Simulation summary

When copper(II) bromide [C2/m] is calculated with DFT (r2SCAN), the G is 7 GPa and the Young's modulus is 19 GPa.
When CuPdPtS$_3$ [P-4m2] is calculated with DFT (r2SCAN), the mean atomic volume is 18.3 Å³/atom.
When α-gallium telluride is calculated with r2SCAN+D4, the net magnetic moment μ is 0.00 Bohr magnetons per atom.
We ran r2SCAN+D4 on antimony trifluoride [Ama2] and found that its lattice energy is 109.9 kJ/mol and its non-dispersion-corrected lattice energy is 89.2 kJ/mol.
When Sc$_2$TcO$_5$ [C2/m] is calculated with hybrid DFT (HSE06), the mean atomic volume is 11.4 Å³/atom.
We ran DFT (r2SCAN) on gamma′-Ni3Al [Pm-3m] and found that its mean atomic volume is 11.0 Å³/atom.
When thallium antimony telluride [R-3m] is calculated with HSE06 with spin-orbit coupling, the computed electronic band gap is 0.00 eV.
We ran DFT (r2SCAN) on ZrTi$_4$CoSb$_2$ [I4/mcm] and found that its crystallographic density D$_x$ is 6.66 g/cm³, its crystal binding energy relative to isolated atoms is 4.72 eV per atom and its total DOS at the Fermi energy is 0.793 per eV per atom.